Computed values

| compound | method | remark | activation enthalpy ΔH‡ at 298 K, one step [kJ mol⁻¹] |
|---|---|---|---|
| gas-phase reaction Sc(MeCp)3 → Sc(cyclo[C(CH2)CHCHCHCH])(MeCp) + cyclo[C(CH3)CHCH2CHCH] | optB88-vdW//PBE0-D3(BJ) | the same calculation in ωB97M-V missed its lab check on main-group barriers; the saddle lies below the separated products; a bond opens before this saddle, over an unknown barrier | 144.0 |